First-principles data

ordered Sn₀.₃Si₀.₇ (R3m), -0.8% (0001) biaxial strain by DFT-PBEsol → lowest zone-centre optic mode frequency (negative when imaginary) 43.37 cm⁻¹
wurtzite CuCl (P63mc), -1.5% biaxial strain in the (0001) plane by PET-OMat-S (machine-learned potential) → lowest zone-centre optic mode frequency (negative when imaginary) 30.68 cm⁻¹
ordered Al₀.₅Ga₀.₅ (P4/mmm) by DFT (LDA) → lowest zone-centre optic mode frequency (negative when imaginary) 108.6 cm⁻¹
ordered ZnSe₀.₅S₀.₅ (P4̄m2), +1% (001) biaxial strain by DFT-PBEsol → lowest zone-centre optic mode frequency (negative when imaginary) 71.27 cm⁻¹